Mg3Sc3Pd2Au in P-62m, (10-10) surface, 6.2 Å film; HSE12; electronic DOS in a window of about ±0.2 eV centered on the Fermi energy: 0.599 states/eV per atom
ZrY2Sb3 in I4/mmm, (001) slab, 9.0-Å-thick slab; DFT-LDA; electronic DOS in a window of about ±0.2 eV centered on the Fermi energy: 0.384 states/eV per atom
In5Ag12Au2, (100) film, slab thickness of about 13 Å, surface indexed in the ordered cell; vdW-DF2; electronic DOS in a window of about ±0.2 eV centered on the Fermi energy: 0.333 states/eV per atom
Al4GaPt in I4_1/amd, (110) slab, 10.5-Å-thick slab; r2SCAN+SOC; electronic DOS in a window of about ±0.2 eV centered on the Fermi energy: 0.328 states/eV per atom